First-principles data

compound & case & theory & remark & IR intensity per cell with the field normal to the surface [km/mol] \\
\hline
SiO$_2$(101) (α-cristobalite, 4.9 single silanols/nm²) & band of the C-H stretch of CH2 bonded to C and N (the 2nd highest in wavenumber of 3 such; one mode per cell) at the reacting site after the step O-H* + SiMe3(NC4H8) → O-SiMe2(NC4H8)* + CH4, 1.6 nm² cell & r2SCAN+rVV10 & not checked against measurements; the product may have lower forms & 0.2 \\
otherwise hydrogen-terminated Si(111) surface & band of the bend of SiH bonded to three Si (4 modes per cell) beside the reacting site before the step B2H6(g) → BH3* + BH3(g) (at two neighbouring top atoms (bare Si and bare Si)), 1.2 nm² cell & PBEsol & not checked against measurements & 0.0 \\
β-phase Si$_3$N$_4$ (0001) surface with areal densities of 6.0 NH$_2$/nm² and 6.0 NH/nm² & band of the symmetric N-H stretch of weakly hydrogen-bonded NH2 bonded to Si (one mode per cell) at the reacting site after the step N-H* + Hf(NEtMe)4 → N-Hf(NEtMe)3* + HNEtMe, 1.5 nm² cell & PBEsol & not checked against measurements; the product may have lower forms & 5.6 \\